Simulation summary

| Formula | Symmetry | Theory | Remark | Mixing energy relative to IrSbTe and IrSbS in the P213 structure [meV atom⁻¹] |
|---|---|---|---|---|
| Ir2Sb2TeS | P21 | HSEsol | doubtful: it includes the strain energy of another functional's geometry | 73.31 |